BN (No. 187), free-standing 2D crystal, 5-layer | rSCAN | EA 1.20 eV [experimental value: BN (cubic, F-43m): electron affinity = -0.3 eV]
ordered PtGe0.5Si0.5 (No. 11) | SevenNet-0 (machine-learned potential) | E_form -0.60 eV per atom
LaCo2Ge (R-3m), neutral La vacancy, 32-atom cell, from the pure elements | MACE-MPA-0 (machine-learned potential) | formation enthalpy 3.36 eV
K2PdC2 (P-3m1), (11-20) surface, 5.2 Å film | PBE | average nearest-neighbor distance 2.021 Å | slab thickness between the outermost nuclei 3.249 Å | shortest interatomic contact 1.272 Å
InGa2PAs2 (No. 156), (11-20) surface plane, 6.1 Å slab | PW91 | ionisation energy 5.17 eV
MoRu3 (No. 194), (0001) surface plane, 6.4 Å slab | PBEsol (remark: doubtful: it includes the strain energy of another functional's geometry) | surface energy per unit area 2.89 J/m2
ordered Cd0.25Mg0.75O (No. 38), Ag on the Cd site, site fraction 1/4 | PBEsol | substitution energy E_sub 2.73 eV
PdSe2 (Pa-3), (100) surface, 12.4 Å film | PBE (remark: doubtful: it includes the strain energy of another functional's geometry) | surface energy per unit area 0.01 J/m2
HfZrTiGeO8 (No. 82) | LDA (remark: doubtful: it includes the strain energy of another functional's geometry) | E_form -3.34 eV per atom
Hf2Zr3C2N3 (Immm) | PBEsol | electronic density of states near the Fermi level (within about 0.4 eV) 0.248 states/eV per atom
CaMoO4, (001)-oriented film, ≈8 Å thick, O → Se substitution at the outermost O sites | r2SCAN | EA 4.84 eV
CoNiSi2 (No. 26) | PBEsol | E_form -0.62 eV per atom
TaWS4 (No. 51), free-standing 2D crystal, 1-layer | PBE+D3(BJ) | E_form -0.95 eV per atom
HfO2 (Pca21), (010) surface, 10.1 Å film | PBE | average nearest-neighbor distance 2.057 Å | slab thickness between the outermost nuclei 9.290 Å | shortest interatomic contact 1.965 Å
SnBeS2 (Cm), sheet, 2 layers | PBE+D3(BJ) (remark: doubtful) | EA 4.41 eV
Zn4Si3GeN8 (No. 1) | HSE06@PBE | theoretical largest gap near E_F 4.590 eV | theoretical ε(lowest unoccupied) − ε(highest occupied) 4.590 eV